[Sn(C₂O₄)₂(H₂O)₂] species in an aqueous medium, octahedral, singlet, ligand bound by 4 carboxyl O; ligand, in any protonation state: oxalate | ωB97M-V/SMD//B3LYP-D4 with no outer waters | E_HOMO -10.617 eV | energy of the lowest unoccupied molecular orbital (which may be diffuse) -0.125 eV | implicit-solvent free energy of solvation -318.1 kJ/mol | electric dipole moment 22.50 D
amorphous In-Zn-O with In:Zn = 1:3, O atom (bonded to 2 In and 3 Zn; 3.40 Å from the defect) at an O vacancy (charge 0; the missing O was bonded to 1 In and 3 Zn; nearest metals Zn at 1.6 Å, Zn at 1.8 Å, Zn at 1.8 Å, In at 2.6 Å and Zn at 3.1 Å) | LAK on r2SCAN geometries (remark: such values missed their lab check; a learned potential made the glass) | oxygen-17 quadrupolar coupling C_Q -1.77 MHz
amorphous indium gallium zinc oxide with an atomic ratio of In:Ga:Zn = 1:3:6, O atom (bonded to 1 In, 1 Ga and 1 Zn; 2.47 Å from the defect) at interstitial H (charge -1; as H on metal; nearest metals Zn at 1.6 Å, In at 2.2 Å, Zn at 2.6 Å, Ga at 2.7 Å and Ga at 3.1 Å) | LAK on r2SCAN geometries (remark: such values missed their lab check; a learned potential made the glass; usually not the lowest form at this charge; includes a lasting rearrangement of the glass) | oxygen-17 quadrupolar coupling C_Q 3.66 MHz
gas-phase dissociative ionization e⁻ + IrCp(vtms)(CO) → Ir(vtms)(CO)⁺ (rearranged) + Cp + 2 e⁻, vtms: vinyltrimethylsilane | r2SCAN-D4//ωB97X-D3(BJ) (remark: not checked against measurements) | thermochemical onset at 0 K 10.54 eV
adsorbate-free Mo(110), band of the in-plane vibration of H bonded to three Mo (mixed with the up-and-down vibration of H bonded to three Mo; 2 modes per cell) at the reacting site after the step OH* → O* + H* (earlier: OH is adsorbed alone), 1.1 nm² supercell | rev-vdW-DF2 (remark: such values missed their lab check in r2SCAN+rVV10; the product may have lower forms) | intensity-weighted mean harmonic frequency 788 cm^-1
the gas-phase abstraction SiH(CH3)3 + Cl → Si(CH3)3 + HCl | PBE0-D3(BJ)//ωB97X-D3(BJ) | heat of reaction ΔH at 298 K -48.0 kJ/mol
TiO₂(001) (anatase, hydroxylated, terminal OH at 4.7 nm⁻²), surface O atom (bonded to Ti, and to Ti of the adsorbate; 0.1 Å above the adsorbate-free surface's top heavy atom; one of 2 alike) beside the adsorbed product of the step O-H* + O-Ti(C5H5)(NMe2)2* → (O)2Ti(C5H5)(NMe2)* + HNMe2 (earlier: TiCp(NMe2)3 binds at O-H and loses NMe2 as HNMe2), coverage = 0.78/nm2 | r2SCAN+rVV10 (remark: the real surface's full reconstruction is left out; the product may have lower forms) | d_O-Ti 1.76 angstrom | r(O_surf–Ti_ads) 1.85 angstrom
I in place of one Ru atom 0.3 Å below the Ru(10-11) surface, I relaxes off the site | r2SCAN+rVV10 on rescaled rev-vdW-DF2 geometries (remark: the same calculation in rev-vdW-DF2 missed its lab check on pure metals) | I-for-Ru substitutional energy with μ(I) = E(HI, gas) − ½E(H₂, gas) and μ(Ru) = E(solid Ru) per atom -1.45 eV | seg. energy (ref. like site at depth 4.4 Å, negative favors this site) -5.24 eV
m-ZrO₂ (1̄11) slab in vacuum (P21/c, 6 cation layers), 2 H₂O per side, doping 2 La_Zr and 1 V_O per 44 Å² cell, dopants in the top cation layer | one-shot HSE06 on r2SCAN+rVV10 orbitals and geometries (remark: not checked against measurements; includes a lasting rearrangement of the host) | dopant solution energy (source: hexagonal La₂O₃, sink: monoclinic ZrO₂) -0.267 eV per La
3C-SiC (F-43m), Al on Si's site next to a vacancy of C, in its lowest form at each charge | HSE06 hybrid DFT (remark: not checked against measurements) | defect level E(+1/0) − E_v, hydrostatic strain with ΔV/V₀ = -1.5% 2.087 eV | defect level E(+1/0) − E_v, hydrostatic strain with ΔV/V₀ = +1.5% 2.098 eV | E_v-referenced +1/0 charge-state transition energy at -2% biaxial strain in the (001) plane, most favourable orientation 1.797 eV | E_v-referenced +1/0 charge-state transition energy at +2% biaxial strain in the (001) plane, most favourable orientation 1.874 eV | Fermi level above E_V at which the stable charge state changes between +1 and 0, for the lowest-energy defect orientation at -1% strain under uniaxial stress along [110] 1.963 eV | Fermi level above E_V at which the stable charge state changes between +1 and 0, for the lowest-energy defect orientation at +1% strain under uniaxial stress along [110] 1.993 eV
gas-phase ligand exchange Hf(N(CH3)2)3Cp + AlH3 → HfH(N(CH3)2)2Cp + AlH2(N(CH3)2) | PBE0-D3(BJ)//ωB97X-D3(BJ) (remark: not checked against measurements) | heat of reaction ΔH at 298 K -12.6 kJ/mol
a-InGaZnO₄ at a low density of 4.75 g/cm³, O atom (neighbours Ga at 1.82 Å (which has 4 O), Zn at 1.95 Å (4 O), In at 2.02 Å (6 O), In at 2.61 Å (6 O); 3.82 Å from the defect) at an O vacancy (charge +2; the missing O was bonded to 1 In, 1 Ga and 1 Zn; nearest metals Zn at 2.3 Å, In at 3.3 Å, Ga at 3.3 Å and In at 3.6 Å), spectral broadening 1 eV, measured ZnO peak used as the energy calibration standard | LAK with a full core hole on r2SCAN geometries (remark: such values missed their lab check; a learned potential made the glass) | E_onset (O K-edge, σ = 0.25 Mb) 531.96 eV | O K-edge absorption centroid position in the 528–548 eV window 538.68 eV | photon energy of the 1st of 5 absorption maxima at the oxygen K edge 533.3 eV | O K-edge NEXAFS peak energy (2nd peak out of 5) 535.2 eV | energy position of peak 3 of 5 in the O K-edge absorption spectrum 537.4 eV | X-ray absorption peak energy E_p (O K edge, 4th of 5 peaks) 542.9 eV
MFM capacitor at V = 0 (film: Pca21 Hf₀.₅Zr₀.₅O₂ (001), both electrodes: W (110)), thickness 8 cation planes, ordered alloy, bcc W electrodes strained onto the film, abrupt single-domain, P with respect to cubic fluorite, polarized bottom→top, an extra O atom sitting between cation planes 4 and 5 counted from the bottom, one per 79 Å², no net cell charge, planes counted from the interface the polarization points away from | r2SCAN+rVV10 (remark: not checked against measurements) | DOS(E_F) of cation plane 1 0.10 per eV per cation | DOS(E_F) of cation plane 2 0.0052 per eV per cation | DOS(E_F) of cation plane 3 0.00028 per eV per cation | DOS(E_F) of cation plane 4 2.2e-05 per eV per cation | DOS(E_F) of cation plane 5 5.5e-05 per eV per cation | DOS(E_F) of cation plane 6 0.00064 per eV per cation
bond-breaking step CHCHCH* → C₂H₂* + CH* on C54-TiSi₂(131) (a < b < c) terminated in Si/Ti | rev-vdW-DF2 (remark: not checked against measurements) | reaction energy for separately adsorbed reactants and products 0.02 eV
initially unpassivated tungsten (110) surface with sulfur adsorbed to an areal density of 7.1 atoms/nm², surface unit cell of 0.85 nm² | RPBE//r2SCAN+rVV10 (remark: r2SCAN+rVV10 missed its lab check on level shifts) | work function (WF) 4.72 eV | ΔΦ relative to the unmodified surface 0.08 eV
AlN (101̄0) face with all top aluminum sites singly occupied by OH and all top nitrogen sites singly occupied by hydrogen, surface O atom (bonded to H and Al, and to Ga of the adsorbate; donating an H bond to O; level with the adsorbate-free surface's top heavy atom) beside intact adsorbed GaMe3, coverage = 1.08/nm2 | r2SCAN ΔSCF on r2SCAN+rVV10 geometries (remark: its lab check passed, but had no case like this; the surface is metastable, as it has a lower form) | BE(O 1s) relative to E_vac of the surface prior to adsorption (single-line experimental calibration) 536.56 eV
amorphous indium gallium zinc oxide with an atomic ratio of In:Ga:Zn = 5:1:3, H atom (of a hydroxyl; nearest O at 1.008 and 1.62 Å; its O has In at 2.11 Å (which has 6 O), Zn at 2.13 Å (5 O)) at interstitial H (charge +1; as a hydroxyl; nearest metals In at 2.5 Å, In at 2.6 Å, Zn at 2.6 Å, In at 2.7 Å and Zn at 2.7 Å) | LAK on r2SCAN geometries (remark: such values missed their lab check, which had only other elements; a learned potential made the glass) | quadrupolar coupling C_Q(²H) 0.170 MHz | η_Q 0.01
pristine CoO(100) surface, reaction Co* + 2 HCl(g) + 2 CO(g) → Co vacancy holding 2 H + CoCl2(CO)2(g) at a top Co atom (originally bonded to 5 O), surface unit cell of 1.42 nm² | RPBE//r2SCAN+rVV10 (remark: not checked against measurements; a structure isn't fully relaxed; another spin state is close in energy) | overall reaction energy, normalized per atom removed -2.34 eV
free-standing α-Al₂O₃(0001) slab (corundum, R3̄c) with 7 cation layers, hkl referred to a 4.8×4.8×13.0 Å cell, p(2×2) surface cell, clean surfaces, 2 Mg substituting Al and 1 O vacancy per 78 Å², dopants in the topmost cation layer | r2SCAN+rVV10 (remark: not checked against measurements; the k-mesh can miss a band edge) | ionisation potential of the dopant-side surface 4.65 eV | ionization energy at the surface far from the dopants 5.84 eV | electron affinity E_ea of the film face nearer the dopant atoms 1.26 eV | electron affinity of the far surface 2.46 eV | calculated E_g (counting any surface states) 3.39 eV
diamond (carbon), Ni on a lattice site, +2 charge state, 1 × 10²⁰ defects per cm³, excluding phonon scattering by free carriers | HSE06 (partly with r2SCAN force constants) + T-matrix and Boltzmann transport (remark: the same calculation in r2SCAN missed its lab check on dopants that give free carriers; from a small supercell, whose images affect the defect strongly) | κ_lat at 300 K with the defects modeled as pure mass disorder 731 W/mK | lattice thermal conductivity at 300 K with defect scattering from force-constant changes only 915 W/mK
zinc-blende gallium arsenide (#216), Zn–vacancy defect pair (Zn_Ga–V_As), charge -1, spin 1/2, about Cs symmetry, nucleus: As with 4 Ga at 2.44 to 2.52 Å, 5.96 Å from the atom with the most spin, mean of 2 alike | DD-PBE0 on HSE06 geometries (remark: this charge is never the stable one) | quadrupole coupling constant e²qQ/h of ⁷⁵As 26.9 MHz | local spin population from Voronoi analysis 0.025 electrons
HfF₄(100) slab, ligand transfer F* + HBr → Br* + HF, which hands Br to a top Hf atom (originally bonded to 6 F), surface unit cell of 1.52 nm² | transition-state theory on r2SCAN+rVV10 (remark: this method missed its lab check on barriers; a lower path may exist; the products lie above the transition state) | lg(r/s⁻¹) per free surface site at 150 °C, starting from the gas at a pressure of 1 Torr 3.2 | lg(r/s⁻¹) per free surface site at 250 °C, starting from the gas at a pressure of 1 Torr 3.0 | lg(r/s⁻¹) per free surface site at 350 °C, starting from the gas at a pressure of 1 Torr 2.9 | log10 of the rate constant (s⁻¹) from the adsorbed state at 150 °C 6.1 | log10 of the rate constant (s⁻¹) from the adsorbed state at 250 °C 7.4 | log10 of the rate constant (s⁻¹) from the adsorbed state at 350 °C 8.2
baddeleyite-type hafnium oxide, Ba–C defect pair (Ba_Hf–C_O), charge +1, spin 1/2, on the O site with 3 Hf at a mean 2.08 Å, about C1 symmetry, nucleus: Hf with 7 O at 2.01 to 2.25 Å, 3.15 Å from the atom with the most spin | r2SCAN on HSE06 geometries (remark: this charge is never the stable one; the isotropic part lacks core polarization) | isotropic component of the ¹⁷⁷Hf hyperfine tensor 33.6 MHz | dipolar ¹⁷⁷Hf hyperfine coupling constant T (A∥ = a_iso + 2T) 2.02 MHz
protolysis of CpRh(CO)2 by CH₃SH in the gas phase, giving Rh(CH₃S)(CO)₂ and cyclopentadiene | ωB97X-D3(BJ) | ΔS‡(298 K, 1 bar) relative to separated reactants on the singlet surface -174.4 J/(mol K) | ΔZPE‡ (singlet, relative to separated reactants) -5.1 kJ/mol
amorphous Ga-Zn-O with Ga:Zn = 5:1, O atom (bonded to 2 Ga and 1 Zn; 3.88 Å from the defect) at interstitial H (charge +1; as a hydroxyl; nearest metals Ga at 2.4 Å, Ga at 2.5 Å, Ga at 2.7 Å, Ga at 3.1 Å and Ga at 3.4 Å) | LAK on r2SCAN geometries (remark: such values missed their lab check; a learned potential made the glass; includes a lasting rearrangement of the glass) | oxygen-17 quadrupolar coupling C_Q 5.54 MHz
alpha-Al2O3 (R-3c), Ga on Al's site next to Si on Al's site, charge 0, spin 1/2, about C3 symmetry, nucleus: Ga with 3 O at 1.96 Å, part of the defect and with the most spin | PBEsol on HSE06 geometries (remark: this charge is never the stable one) | nuclear quadrupole coupling constant (NQCC) of gallium-69 34.0 MHz | local spin population from Voronoi analysis 0.391 electrons
individual chlorine adatom on the surface of monolayer 1T-ZrS₂ | r2SCAN+rVV10 (remark: this method missed its lab check on barriers) | hopping diffusion barrier E_hop along the lowest-barrier direction 0.233 eV
α-cristobalite SiO2(101) with 4.9 single silanols per nm², C atom (in C10H15Sr; bonded to 3 C and Sr; one of 5 alike) of reacted Sr(C5Me5)2 (split into C10H15Sr (on O) and C10H16 (with H from the slab, with no bond to the surface)), coverage 0.61 per nm² | HSE06 ΔSCF on r2SCAN+rVV10 geometries (remark: its lab check passed, but had no case like this; other products may be lower) | BE(C 1s) relative to E_vac of the surface prior to adsorption (single-line experimental calibration) 288.60 eV
wurtzite gallium nitride (#186), Sn–H defect pair (Sn_Ga–Hᵢ), total magnetic moment 0 μB for q = +2 and 1 μB for q = +1, metastable configuration at q = +2 | r2SCAN + one-dimensional multiphonon theory with HSE06 coupling (remark: one charge is never the lowest (negative U); the pair isn't bound at some charges; one vibration describes it poorly; such values missed their lab check badly, and real capture can be far faster) | direct MPE hole capture cross section at 300 K (initial charge +1) 7.7e-20 cm²
amorphous indium gallium zinc oxide with an atomic ratio of In:Ga:Zn = 4:1:1, O atom (bonded to 4 In; 3.35 Å from the defect) at an O vacancy holding one H (charge +1; as H on metal; the missing O was bonded to 3 In; nearest metals In at 2.1 Å, In at 2.2 Å, In at 2.2 Å, In at 3.0 Å and In at 3.5 Å) | r2SCAN meta-GGA (remark: such values missed their lab check; a learned potential made the glass) | oxygen-17 quadrupolar coupling C_Q -3.25 MHz | η_Q 0.66
nitrogen-doped polar orthorhombic ZrO₂ (space group Pca2_1), N on 3.12% of anion sites, compensating V_O on 1.56% of O sites, Zr₃₂O₆₁N₂ supercell of a (001) film at 0% biaxial strain, uniform switching path through Pbcm with oxygen crossing the cation planes | HSE06 on r2SCAN+rVV10 geometries (remark: not checked against measurements) | activation barrier for ferroelectric switching 179.5 meV per formula unit
gaseous PMe2(tBu), name: (tert-butyl)dimethylphosphine | binary-encounter-Bethe (BEB) theory on Hartree-Fock orbitals with an ωB97M-V threshold (remark: not checked against measurements) | rate coefficient for ionization by electron impact (Maxwell–Boltzmann distribution, k_BT_e = 2 eV) 6.6e-16 m³/s | rate coefficient for ionization by electron impact (Maxwell–Boltzmann distribution, k_BT_e = 3 eV) 4.5e-15 m³/s | rate coefficient for ionization by electron impact (Maxwell–Boltzmann distribution, k_BT_e = 5 eV) 2.7e-14 m³/s | rate coefficient for ionization by electron impact (Maxwell–Boltzmann distribution, k_BT_e = 10 eV) 1.4e-13 m³/s